formula, symmetry, case, functional, magnetic moment [μ_B/atom]
MnCoNi10, C2/m, -, HSEsol, 1.1
MnAl₂Te₄, I4̄2m, +1.12% shear strain between [001] and [110], PBEsol, 0.0
Fe₂Pt₃Co, C2/m, -, HSE06, 1.8
SrCuFeB₂, I4̄m2, -, LDA, 0.0